DFT results

At the TASK on r2SCAN geometries level, InP (F-43m) with Be on 1.56% of the In sites (3.1×10²⁰ cm⁻³) (periodic array of neutral dopants, at the undoped r2SCAN+rVV10 lattice, no spin-orbit coupling) (remark: not checked against measurements) shows a valence band maximum relative to the Fermi level in the undoped crystal with the same hole density and a uniform neutralising background of 0.116 eV.

According to r2SCAN, B-doped 3C-SiC (F-43m) with 6.25% of the C sites substituted (3.0×10²¹ cm⁻³) (periodic dopants in charge state q = 0, undoped lattice parameters from r2SCAN, w/o SOC) (remark: not checked against measurements) has a valence band maximum relative to the Fermi level in the undoped crystal with the same hole density and a uniform neutralising background of 0.261 eV.

According to LAK on r2SCAN+rVV10 geometries, 2H-WSe2 (P63/mmc) with Nb on 3.12% of the W sites (5.0×10²⁰ cm⁻³) (bulk layered crystal, periodic array of neutral dopants, at the undoped r2SCAN+rVV10 lattice, no spin-orbit coupling) (remark: not checked against measurements) has a depth of EF below the valence-band edge for rigid undoped-host bands with the same hole count of 0.264 eV and a rigid-band density of states at the Fermi level of the undoped host at the same hole concentration of 4.2e+21 per eV per cm³.

According to TASK on r2SCAN geometries, SiGe (F-43m) with In on 6.25% of the Ge sites (1.5×10²¹ cm⁻³) (ordered alloy, periodic array of neutral dopants, at the undoped r2SCAN lattice, no spin-orbit coupling) (remark: not checked against measurements) has a valence band maximum relative to the Fermi level in the undoped crystal with the same hole density and a uniform neutralising background of 0.499 eV.

According to r2SCAN, Ge (Fd-3m) with Ga on 0.781% of the Ge sites (3.4×10²⁰ cm⁻³) (periodic array of neutral dopants, at the undoped r2SCAN lattice, no spin-orbit coupling, conduction band edge taken at L) (remark: not checked against measurements) has a valence band maximum relative to the Fermi level in the undoped crystal with the same hole density and a uniform neutralising background of 0.214 eV.

According to TASK on r2SCAN geometries, InAs (F-43m) with Be on 3.12% of the In sites (5.6×10²⁰ cm⁻³) (periodic array of neutral dopants, at the undoped r2SCAN+rVV10 lattice, no spin-orbit coupling) (remark: not checked against measurements) has a valence band maximum relative to the Fermi level in the undoped crystal with the same hole density and a uniform neutralising background of 0.187 eV.

According to HSE06 on r2SCAN geometries, GaAs (F-43m) at 6.25% Mg occupancy of the Ga site (1.4×10²¹ Mg atoms per cm³) (periodic dopants in charge state q = 0, undoped lattice parameters from r2SCAN, w/o SOC) (remark: not checked against measurements) has a valence band maximum relative to the Fermi level in the undoped crystal with the same hole density and a uniform neutralising background of 0.358 eV.

At the HSE06 on r2SCAN geometries level, Si₃Ge in the P-4m2 structure with 12.5% In occupancy of the Ge sublattice (1.5×10²¹ cm⁻³) (non-SOC calculation, ordered alloy host at its undoped r2SCAN lattice constants, periodic neutral impurity array) (remark: not checked against measurements) shows an EV − EF of 0.399 eV and a conduction band edge energy measured from the Fermi level of 1.094 eV.

According to r2SCAN, heavily doped SiGe (F-43m) with 3.12% substitution of Ge by Ga ([Ga] = 7.3×10²⁰ cm⁻³) (non-SOC calculation, ordered alloy host at its undoped r2SCAN lattice constants, periodic neutral impurity array) (remark: not checked against measurements) has an EV − EF of 0.289 eV and a conduction band edge energy measured from the Fermi level of 1.015 eV.

At the LAK on r2SCAN geometries level, Si₃Ge in the P-4m2 structure with 2.08% substitution of Ge by Al (2.5×10²⁰ cm⁻³) (non-SOC calculation, ordered alloy host at its undoped r2SCAN lattice constants, periodic neutral impurity array) (remark: not checked against measurements) shows a depth of EF below the valence-band edge for rigid undoped-host bands with the same hole count of 0.143 eV and a rigid-band density of states at the Fermi level of the undoped host at the same hole concentration of 2.9e+21 per eV per cm³.

At the TASK on r2SCAN geometries level, heavily doped SiGe (F-43m) with 0.926% substitution of Ge by Al ([Al] = 2.2×10²⁰ cm⁻³) (non-SOC calculation, ordered alloy host at its undoped r2SCAN lattice constants, periodic neutral impurity array) (remark: not checked against measurements) shows an EV − EF of 0.148 eV and a conduction band edge energy measured from the Fermi level of 1.228 eV.

At the TASK on r2SCAN geometries level, heavily doped InAs (F-43m) with 3.12% substitution of In by Mg ([Mg] = 5.6×10²⁰ cm⁻³) (periodically arranged neutral impurities, cell dimensions from r2SCAN+rVV10 for the undoped crystal, no spin-orbit interaction) (remark: not checked against measurements) shows a depth of EF below the valence-band edge for rigid undoped-host bands with the same hole count of 0.188 eV and a rigid-band density of states at the Fermi level of the undoped host at the same hole concentration of 4.5e+21 per eV per cm³.

According to LAK on r2SCAN geometries, GaAs (F-43m) with Ge on 3.12% of the As sites (6.9×10²⁰ cm⁻³) (periodic array of neutral dopants, at the undoped r2SCAN lattice, no spin-orbit coupling) (remark: not checked against measurements) has an EV − EF of 0.207 eV and a conduction band edge energy measured from the Fermi level of 1.555 eV.

At the r2SCAN level, GaAs (F-43m) with C on 6.25% of the As sites (1.4×10²¹ cm⁻³) (periodic array of neutral dopants, at the undoped r2SCAN lattice, no spin-orbit coupling) (remark: not checked against measurements) shows a depth of EF below the valence-band edge for rigid undoped-host bands with the same hole count of 0.348 eV and a rigid-band density of states at the Fermi level of the undoped host at the same hole concentration of 6.4e+21 per eV per cm³.

According to HSE06 on r2SCAN+rVV10 geometries, Nb-doped 2H-WSe₂ (P63/mmc) with 4.17% of W sites substituted (6.7×10²⁰ cm⁻³) (neutral dopants periodically arranged in the layered bulk, cell fixed to the undoped r2SCAN+rVV10 one, spin-orbit interaction omitted) (remark: not checked against measurements) has a depth of EF below the valence-band edge for rigid undoped-host bands with the same hole count of 0.295 eV and a rigid-band density of states at the Fermi level of the undoped host at the same hole concentration of 5.2e+21 per eV per cm³.

According to HSE06 on r2SCAN geometries, the P63mc phase of GaN incorporating 2.7×10²¹ Be atoms per cm³ in place of 6.25% of its Ga atoms (periodic dopants in charge state q = 0, undoped lattice parameters from r2SCAN, w/o SOC) (remark: not checked against measurements; the Fermi level is uncertain) has an EV − EF of 0.276 eV and a conduction band edge energy measured from the Fermi level of 3.371 eV.

According to LAK on r2SCAN geometries, InP (F-43m) with Cd on 1.56% of the In sites (3.1×10²⁰ cm⁻³) (periodic array of neutral dopants, at the undoped r2SCAN+rVV10 lattice, no spin-orbit coupling) (remark: not checked against measurements) has an EV − EF of 0.101 eV and a conduction band edge energy measured from the Fermi level of 1.671 eV.

At the r2SCAN level, heavily doped InP (F-43m) with 3.7% substitution of In by Cd ([Cd] = 7.3×10²⁰ cm⁻³) (periodically arranged neutral impurities, cell dimensions from r2SCAN+rVV10 for the undoped crystal, no spin-orbit interaction) (remark: not checked against measurements) shows an EV − EF of 0.192 eV and a conduction band edge energy measured from the Fermi level of 1.233 eV.

At the HSE06 on r2SCAN geometries level, heavily doped InP (F-43m) with 3.12% substitution of In by Cd ([Cd] = 6.1×10²⁰ cm⁻³) (periodically arranged neutral impurities, cell dimensions from r2SCAN+rVV10 for the undoped crystal, no spin-orbit interaction) (remark: not checked against measurements) shows a depth of EF below the valence-band edge for rigid undoped-host bands with the same hole count of 0.182 eV and a rigid-band density of states at the Fermi level of the undoped host at the same hole concentration of 5.1e+21 per eV per cm³.

According to r2SCAN, Ga-doped 4H-SiC (P6₃mc, 1.0×10²¹ cm⁻³, 2.08% of Si sites substituted) (r2SCAN cell dimensions of the dopant-free crystal, periodic neutral dopants, h site 4-fold coordinated by C, local point group 3m, spin-orbit effects excluded) (remark: not checked against measurements; another form is close in energy, and other methods may prefer it) has a valence band maximum relative to the Fermi level in the undoped crystal with the same hole density and a uniform neutralising background of 0.162 eV.

According to HSE06 on r2SCAN geometries, Fd-3m Ge_(1−x)Ga_x with x = 1.85% (8.1×10²⁰ substitutional Ga atoms per cm³) (periodic charge-neutral doping, pristine r2SCAN lattice constants, SOC not included, using the L-valley conduction band edge) (remark: not checked against measurements) has an EV − EF of 0.365 eV and a conduction band edge energy measured from the Fermi level of 1.048 eV.

According to TASK on r2SCAN geometries, Si₃Ge in the P-4m2 structure with 2.08% substitution of Si by B (7.5×10²⁰ cm⁻³) (ordered alloy, periodic array of neutral dopants, site beside 4 Si, at the undoped r2SCAN lattice, site symmetry -42m, no spin-orbit coupling) (remark: not checked against measurements; another form is close in energy, and other methods may prefer it) has a depth of EF below the valence-band edge for rigid undoped-host bands with the same hole count of 0.318 eV and a rigid-band density of states at the Fermi level of the undoped host at the same hole concentration of 4e+21 per eV per cm³.

According to HSE06 on r2SCAN geometries, Fd-3m Si_(1−x)Al_x with x = 1.85% (9.2×10²⁰ substitutional Al atoms per cm³) (periodic dopants in charge state q = 0, undoped lattice parameters from r2SCAN, w/o SOC) (remark: not checked against measurements) has an EV − EF of 0.286 eV and a conduction band edge energy measured from the Fermi level of 1.291 eV.

According to TASK on r2SCAN+rVV10 geometries, Nb-doped 2H-MoSe₂ (P63/mmc) with 4.17% of Mo sites substituted (6.7×10²⁰ cm⁻³) (neutral dopants periodically arranged in the layered bulk, cell fixed to the undoped r2SCAN+rVV10 one, spin-orbit interaction omitted) (remark: not checked against measurements) has a depth of EF below the valence-band edge for rigid undoped-host bands with the same hole count of 0.305 eV and a rigid-band density of states at the Fermi level of the undoped host at the same hole concentration of 3.7e+21 per eV per cm³.

At the HSE06 on r2SCAN geometries level, heavily doped InP (F-43m) with 3.7% substitution of P by C ([C] = 7.3×10²⁰ cm⁻³) (periodically arranged neutral impurities, cell dimensions from r2SCAN+rVV10 for the undoped crystal, no spin-orbit interaction) (remark: not checked against measurements) shows a valence band maximum relative to the Fermi level in the undoped crystal with the same hole density and a uniform neutralising background of 0.211 eV.

At the HSE06 on r2SCAN+rVV10 geometries level, Ta-doped 2H-MoS₂ (P63/mmc) with 4.17% of Mo sites substituted (7.7×10²⁰ cm⁻³) (neutral dopants periodically arranged in the layered bulk, cell fixed to the undoped r2SCAN+rVV10 one, spin-orbit interaction omitted) (remark: not checked against measurements) shows a depth of EF below the valence-band edge for rigid undoped-host bands with the same hole count of 0.408 eV and a rigid-band density of states at the Fermi level of the undoped host at the same hole concentration of 3.2e+21 per eV per cm³.

At the LAK on r2SCAN+rVV10 geometries level, tantalum-doped 2H-WSe₂ (P63/mmc) at a doping concentration of 2.0×10²¹ cm⁻³ (12.5% of W sites) (neutral dopants periodically arranged in the layered bulk, cell fixed to the undoped r2SCAN+rVV10 one, spin-orbit interaction omitted) (remark: not checked against measurements) shows a depth of EF below the valence-band edge for rigid undoped-host bands with the same hole count of 0.466 eV and a rigid-band density of states at the Fermi level of the undoped host at the same hole concentration of 1.1e+22 per eV per cm³.

According to r2SCAN, GaAs (F-43m) with Si on 3.7% of the As sites (8.1×10²⁰ cm⁻³) (periodic array of neutral dopants, at the undoped r2SCAN lattice, no spin-orbit coupling) (remark: not checked against measurements) has a depth of EF below the valence-band edge for rigid undoped-host bands with the same hole count of 0.251 eV and a rigid-band density of states at the Fermi level of the undoped host at the same hole concentration of 5.1e+21 per eV per cm³.

According to LAK on r2SCAN+rVV10 geometries, As-doped 2H-WS₂ (P63/mmc) with 2.08% of S sites substituted (7.7×10²⁰ cm⁻³) (neutral dopants periodically arranged in the layered bulk, cell fixed to the undoped r2SCAN+rVV10 one, spin-orbit interaction omitted) (remark: not checked against measurements) has a valence band maximum relative to the Fermi level in the undoped crystal with the same hole density and a uniform neutralising background of 0.437 eV.

According to HSE06 on r2SCAN geometries, Ge:Ga (Fd-3m, 3.12 at.% substitutional, N_Ga = 1.4×10²¹ cm⁻³) (periodic charge-neutral doping, pristine r2SCAN lattice constants, SOC not included, using the L-valley conduction band edge) (remark: not checked against measurements) has an EV − EF of 0.481 eV and a conduction band edge energy measured from the Fermi level of 1.163 eV.

According to r2SCAN, 3C-SiC (F-43m) at a substitutional Ga doping level of 4.5×10²⁰/cm³ (0.926% of Si sites) (periodic dopants in charge state q = 0, undoped lattice parameters from r2SCAN, w/o SOC) (remark: not checked against measurements) has an EV − EF of 0.053 eV and a conduction band edge energy measured from the Fermi level of 1.735 eV.

According to LAK on r2SCAN geometries, B-doped 3C-SiC (F-43m) with 3.7% of the Si sites substituted (1.8×10²¹ cm⁻³) (periodic dopants in charge state q = 0, undoped lattice parameters from r2SCAN, w/o SOC) (remark: not checked against measurements) has a valence band maximum relative to the Fermi level in the undoped crystal with the same hole density and a uniform neutralising background of 0.184 eV.